First-principles data

Ca1 Cu11 Ni1 (space group C2/m, monoclinic) by r2SCAN -> Re εr at 633 nm wavelength -10, imaginary part of the dielectric function at 633 nm 14
Zr3RhGa3Ge2 (space group P-62m) by r2SCAN -> Re εr at 633 nm wavelength 5.3, imaginary part of the dielectric function at 633 nm 23
Ga3 Ge2 Pd1 Sc3 (space group P-62m, hexagonal) by r2SCAN -> Re εr at 633 nm wavelength 10, imaginary part of the dielectric function at 633 nm 24
Ir3 Sn4 (space group R-3m, rhombohedral) by r2SCAN -> Re εr at 633 nm wavelength -1.3, imaginary part of the dielectric function at 633 nm 14
Au8 Cu2 Zn1 (space group C2/m, monoclinic) by r2SCAN -> Re εr at 633 nm wavelength -11, imaginary part of the dielectric function at 633 nm 5.6
As4 Ni4 Sr3 (space group Immm, orthorhombic) by r2SCAN -> Re εr at 633 nm wavelength 0.11, imaginary part of the dielectric function at 633 nm 9.2
Hf6 In2 Ru1 (space group P-62m, hexagonal) by r2SCAN -> Re εr at 633 nm wavelength 2.9, imaginary part of the dielectric function at 633 nm 17
SrLa3Se4 (space group Cmmm) by r²SCAN+rVV10 -> Re εr at 633 nm wavelength 0.71, imaginary part of the dielectric function at 633 nm 3.1
Al1 Ga2 Ni9 (space group P4/mmm, tetragonal) by r2SCAN -> Re εr at 633 nm wavelength -13, imaginary part of the dielectric function at 633 nm 24
Ba1 Ge2 Ir1 Rh1 (space group I-4m2, tetragonal) by r2SCAN -> Re εr at 633 nm wavelength 0.69, imaginary part of the dielectric function at 633 nm 14
P1 Pd8 Sb2 (space group C2/m, monoclinic) by r2SCAN -> Re εr at 633 nm wavelength -2.4, imaginary part of the dielectric function at 633 nm 16
B4 Cr1 Ni2 (space group Immm, orthorhombic) by r2SCAN -> Re εr at 633 nm wavelength 4.3, imaginary part of the dielectric function at 633 nm 21
Mg2PtSi (space group P63/mmc) by r2SCAN -> Re εr at 633 nm wavelength 9.2, imaginary part of the dielectric function at 633 nm 17
BaRh12Si6 (space group R-3m) by r2SCAN -> Re εr at 633 nm wavelength 1.2, imaginary part of the dielectric function at 633 nm 18
B1 Mg2 Pd6 (space group Fm-3m, cubic) by r2SCAN -> Re εr at 633 nm wavelength -7.9, imaginary part of the dielectric function at 633 nm 22
Ni3AlSi (space group C2/m) by r2SCAN -> Re εr at 633 nm wavelength -3.5, imaginary part of the dielectric function at 633 nm 13